r2SCAN+rVV10 run on cubic Mg₂GeS₄ (No. 227) finished: density-of-states mass of the electrons = 0.17 mₑ, density-of-states mass of the holes = 4.49 mₑ, electrons' least distance to the next band, among the states near their edge = 0.30 eV, electron mass in the lightest direction = 0.19 mₑ, electron mass in the heaviest direction = 0.19 mₑ, distance from the electrons' edge to the other spin's = 0.00 eV
r2SCAN, without spin-orbit coupling, over all directions run on tetragonal LiSrYH₄F₂ (No. 107) finished: electron effective mass = 0.89 m_e
r²SCAN run on trigonal Sc₄TiB₄N₃ (No. 164) finished: volume = 10.3 Å³/atom
r2SCAN+rVV10 run on trigonal Ra₇BaPt₂Te₂ (No. 156) finished: density = 6.31 g/cm³, cohesive energy = 3.53 eV/atom, states at Fermi level = 0.48 per eV per atom
r²SCAN run on Ti2SnO6 (P321) finished: volume = 10.8 Å³/atom
r2SCAN, from the optical spectrum run on tetragonal La₅Bi₂O₆ (No. 139) finished: plasma energy of the free electrons = 3.73 eV
r2SCAN+U run on monoclinic CaCo₆O₁₂ (No. 15) finished: shear modulus = 43 GPa, Young's modulus = 100 GPa
r²SCAN run on tetragonal Lu₅Y₅Ni₄Pt₄Au₂Sn₂Bi₄Sb₄ (No. 82) finished: computed band gap = 0.28 eV
r²SCAN run on rhombohedral Mg₁₃Se₇S₆ (No. 148) finished: formation energy = -1.55 eV/atom
r²SCAN run on rhombohedral Ca₂AsSe (No. 166) (remark: the magnetic order is undecided) finished: magnetic moment = 0.09 μB/atom
r²SCAN run on Zr2RuRh5B (I4mm) finished: bulk modulus = 241 GPa
r²SCAN run on Mo2FeAl4B2 (Pmmn) finished: bulk modulus = 184 GPa
r²SCAN run on monoclinic Mg₅HfO₄(BO₃)₂ (No. 10) finished: density = 4.44 g/cm³, energy above competing phases = 53 meV/atom, cohesive energy = 6.10 eV/atom
r2SCAN+U run on AlVO4 (Cmcm) finished: density = 3.65 g/cm³, energy above competing phases = 21 meV/atom
HSE run on orthorhombic Ca₂SnGeTe₄ (No. 65) finished: computed least direct gap = 0.81 eV
r²SCAN run on ScB12 (Fm-3m) finished: bulk modulus = 224 GPa
r²SCAN run on orthorhombic CaMgZn₂O₄ (No. 36) finished: magnetic moment = 0.00 μB/atom
r²SCAN run on monoclinic Y₄GeSi₃O₁₄ (No. 6), (121̄) surface plane finished: surface energy = 1.20 J/m2
the bands' velocities (r2SCAN, with PBEsol's spin-orbit correction) run on cubic PtBi₃ (No. 204) finished: plasma energy in r2SCAN = 2.29 eV
r2SCAN+U run on orthorhombic CuPd₃O₄ (No. 65) finished: volume = 12.1 Å³/atom
Meep, on r2SCAN run on hexagonal DyHg₂ (No. 191) finished: contrast of the mask's dense lines = 94.0 %, mask's difference in best focus between two pitches = 17.5 nm
HSE run on (C2H6)(CH4)(HCl)2(PBrF2) (P1) finished: computed band gap = 6.15 eV
HSE06, on the structure from r2SCAN+U, of the electrons alone, at long wavelengths run on orthorhombic iron(III) niobate (No. 18) finished: refractive index = 2.431, birefringence = 0.102
r2SCAN+rVV10 run on triclinic SrCa₃Sb₄S₈F₄ (No. 1) finished: shear modulus = 16 GPa, Young's modulus = 42 GPa